Computed values

[PBEsol+D3(BJ)] ordered SnS1.5Te0.5 [No. 156], +1.5% uniaxial strain along [1-100]: DOS within ~0.2 eV of E_F = 0.251 states/eV per atom
[PET-OMat-S (machine-learned potential)] Ba5V5O14 [P-3m1], +1.5% biaxial strain in the (0001) plane, other dimensions held: ΔE vs. the undeformed cell = 4.487 meV per atom, mean in-plane stress σ_∥ (positive = tensile) = 3.047 GPa